Simulation summary

Calculations on chalcopyrite ZnGeAs2 with r²SCAN yield a largest longitudinal e of 0.14 C/m², a largest longitudinal d of 1.2 pC/N, a largest shear d of 3.1 pC/N, a size of hydrostatic d of 0.0 pC/N, a largest longitudinal g of 9.3 mV m/N and a largest thickness coupling k2 of 0.1 %.